{"formula": "TaN", "sg": "P-62m", "case": "dissolved Ru, element-rich limits at μi = μi(pure element) or where a vacancy formation energy reaches zero, other compounds neglected", "xc": "PBEsol on r²SCAN geometries", "remark": "not checked against measurements; may not be converged with the cell's size; this route is in doubt", "Q_int (equilibrium, Ta-rich, from the most stable site) [eV]": 6.69, "Q_int (equilibrium, N-rich, from the most stable site) [eV]": 9.38}